Simulation summary

- AlN(000-1)–RhBi interface: r2SCAN meta-GGA interfacial energy 2.28 J m⁻²
- TaNi2 on In2AsP(110): r2SCAN meta-GGA interfacial energy 0.76 J m⁻²
- diamond(001)–Mo interface: r2SCAN meta-GGA interfacial energy 4.02 J m⁻²
- ZnO(0001)–PdAs$_{2}$ interface: r2SCAN meta-GGA interfacial energy 1.40 J m⁻²